Crystal  Space group  Case  Functional  Plasma energy of the conductivity under 0.5 eV by DMFT [eV]
orthorhombic ThFeAl₄  No. 63  double counting: fixed, kelvin: 600, wavelength: 633  r2SCAN+DMFT at 600 K with a fixed double counting, paramagnetic, from the conductivity under 0.5 eV  4.33
cubic Co₂TiGe  No. 225  double counting: fixed, kelvin: 600, wavelength: 633  r2SCAN+DMFT at 600 K with a fixed double counting, paramagnetic, from the conductivity under 0.5 eV  3.07